Computed values

MnSn3O8 (P21/c), neutral O vacancy, O-rich
functional: r²SCAN+rVV10
defect formation energy: 2.84 eV

trigonal YThO3I (P-3m1)
functional: r2SCAN
bulk modulus: 41 GPa

spinel MnIn2O4
functional: r²SCAN+U
density: 6.25 g/cm³
energy above competing phases: -6 meV/atom

tetragonal Ba(O2)4 (I4_1/a)
functional: r2SCAN
energy of formation: -0.66 eV/atom

monoclinic Cr8PaTiSn7As7O48 (C2)
functional: r²SCAN+U
density: 6.16 g/cm³
energy above competing phases: 41 meV/atom

Tl11CuPa4F32 (Pm), (021) surface
functional: r2SCAN
remark: perhaps lowered by a distortion
surface energy: 0.20 J/m2

(02-21) rhombohedral LiAg3Ta4O12 surface (R3c)
functional: r2SCAN
remark: may be polar
surface energy: 1.24 J/m2

rhombohedral Ca2HfZrO6 (R3)
functional: r2SCAN
electronic permittivity: 3.76
lowest optical vibration at Γ: 143 cm⁻¹
highest vibration at Γ, with the longitudinal shift: 685 cm⁻¹

TaRh2B2 (P3121)
functional: r2SCAN
energy of formation: -0.33 eV/atom

Ca3Ti2O7 (Cmc21), Na on Ca's site
functional: the study of a defect (r²SCAN, against HSE06's band edges)
dopant's formation energy in mid-gap: 0.27 eV

triclinic La8Mo7O24 (P-1)
functional: r²SCAN+U
shear modulus: 58 GPa
Young's modulus: 155 GPa

tetragonal CaNdNi4P4 (P4/mmm)
functional: r2SCAN
bulk modulus: 132 GPa